DFT results

HSE03 run on ScCoTiSi2 (space group C2/m), (010) surface, 5.8 Å film finished: work function = 4.1 eV
HSE06 run on tetragonal IrLaMgGe2(100) (space group I-4m2), d_slab = 6.2 Å finished: work function = 3.6 eV
PBEsol run on hexagonal GaMn3Hf2(10-10) (space group P63/mmc), d_slab = 12.7 Å finished: work function = 4.1 eV
HISS run on tetragonal AgMg3Sr4(110) (space group P4/mmm), d_slab = 5.7 Å finished: work function = 2.6 eV
r2SCAN run on tetragonal AgAu2Nb(110) (space group P4/mmm), d_slab = 8.1 Å finished: work function = 4.5 eV
r2SCAN run on tetragonal Ga5FeRu4(110) (space group P4/mmm), d_slab = 4.2 Å (remark: doubtful) finished: work function = 4.7 eV
r2SCAN run on trigonal AgBa2(10-10) (space group P-3m1), d_slab = 12.3 Å finished: work function = 2.3 eV
HSE06 run on tetragonal CuZr8(100) (space group I4/mmm), d_slab = 14.2 Å finished: work function = 3.4 eV
r2SCAN run on CuWTi, (100) slab, roughly 8 angstroms thick, using the ordered phase's crystallographic axes finished: work function = 3.9 eV
r²SCAN+SOC run on HfTa2MoC4 (space group C2/m), (010) surface, 4.7 Å film finished: work function = 4.0 eV
PBEsol run on tetragonal MnCuSrGe2(100) (space group I-4m2), d_slab = 6.3 Å finished: work function = 3.6 eV
r²SCAN+SOC run on hexagonal In5PtY3(10-10) (space group P-62m), d_slab = 6.4 Å finished: work function = 3.7 eV
WC run on orthorhombic AlTi3O(110) (space group Cmcm), d_slab = 8.7 Å finished: work function = 3.0 eV
HSE06 run on tetragonal Mn4WNb5(110) (space group P4/mmm), d_slab = 8.7 Å (remark: doubtful) finished: work function = 4.4 eV
HSE06 run on CaPdCuGa2 (space group I-4m2), (100) surface, 8.5 Å film finished: work function = 3.8 eV
HSEsol run on orthorhombic Al2AuCa(001) (space group Cmcm), d_slab = 10.5 Å finished: work function = 4.2 eV
HSEsol+SOC run on hexagonal MoW2TaN4(11-20) (space group P-6m2), d_slab = 5.7 Å finished: work function = 4.1 eV
r2SCAN run on Ti2GaC (space group R3m), (11-20) surface, 6.1 Å film finished: work function = 3.0 eV
r2SCAN run on orthorhombic AlZr2Si2(100) (space group Immm), d_slab = 3.9 Å finished: work function = 4.5 eV
r²SCAN+SOC run on TiMo3 (space group Fm-3m), (110) surface, 6.6 Å film finished: work function = 4.6 eV
PBEsol+SOC run on monoclinic SnMnSe4 (space group P2/m), 2D sheet, 2 layers thick finished: work function = 5.6 eV
r2SCAN run on La2NiCuO6 (space group R-3), (11-20) surface, 8.2 Å film finished: work function = 5.7 eV
r2SCAN run on tetragonal ZnRu4Hf5(101) (space group P4/mmm), d_slab = 12.6 Å finished: work function = 3.8 eV
PBEsol run on BaAs3 (space group P21/c), (010) surface, 11.7 Å film finished: work function = 3.9 eV
r2SCAN run on tetragonal AuZr8(100) (space group I4/mmm), d_slab = 19.1 Å finished: work function = 3.4 eV
SOGGA run on tetragonal PtIr2Ti3(101) (space group P4/mmm), d_slab = 11.1 Å finished: work function = 4.2 eV
HSE12s run on HfVGa, (100) film, about 9 Å thick (on the ordered crystal's own axes), with Al for the outermost Ga finished: work function = 4.0 eV
HSE06 run on tetragonal Pd3Ti5(110) (space group P4/mmm), d_slab = 4.1 Å finished: work function = 3.7 eV
HSE06 run on hexagonal AlCu3La2(10-10) (space group P63/mmc), d_slab = 4.8 Å finished: work function = 2.3 eV
r2SCAN run on orthorhombic Al2GaPAs2(001) (space group Immm), d_slab = 5.7 Å finished: work function = 4.8 eV
r2SCAN run on orthorhombic Rh5Ti(100) (space group Cmmm), d_slab = 5.7 Å finished: work function = 4.7 eV
r²SCAN+SOC run on monoclinic Pd3Ca2Sb2(100) (space group C2/m), d_slab = 9.9 Å finished: work function = 3.7 eV